gas-phase reaction [BeCl2]2 → 2 BeCl2 | a collision-limit estimate on PBE0-D3(BJ) (remark: not checked against measurements) | log10 of the upper-bound first-order rate constant (s⁻¹) in the high-pressure limit at 200 °C: 4.4 | log10 of the upper-bound first-order rate constant (s⁻¹) in the high-pressure limit at 300 °C: 6.6 | log10 of the upper-bound first-order rate constant (s⁻¹) in the high-pressure limit at 400 °C: 8.1
the gas-phase reaction SnMe3(CF3) → SnMe2(CF3) + Me | a collision-limit estimate on CCSD(T)//PBE0-D3(BJ) (remark: not checked against measurements) | log10 of the upper-bound first-order rate constant (s⁻¹) in the high-pressure limit at 200 °C: -14.0 | log10 of the upper-bound first-order rate constant (s⁻¹) in the high-pressure limit at 300 °C: -8.3 | log10 of the upper-bound first-order rate constant (s⁻¹) in the high-pressure limit at 400 °C: -4.2
the gas-phase reaction AsI3 → AsI2 + I | a collision-limit estimate on r2SCAN-D4//PBE0-D3(BJ) (remark: not checked against measurements) | log10 of the upper-bound first-order rate constant (s⁻¹) in the high-pressure limit at 200 °C: -2.7 | log10 of the upper-bound first-order rate constant (s⁻¹) in the high-pressure limit at 300 °C: 0.8 | log10 of the upper-bound first-order rate constant (s⁻¹) in the high-pressure limit at 400 °C: 3.2
the gas-phase reaction Ca(tfac)2 → Ca(tfac) + tfac, tfac: trifluoroacetylacetonato | a collision-limit estimate on ωB97M-V//PBE0-D3(BJ) (remark: not checked against measurements) | log10 of the upper-bound first-order rate constant (s⁻¹) in the high-pressure limit at 200 °C: -38.9 | log10 of the upper-bound first-order rate constant (s⁻¹) in the high-pressure limit at 300 °C: -28.5 | log10 of the upper-bound first-order rate constant (s⁻¹) in the high-pressure limit at 400 °C: -21.2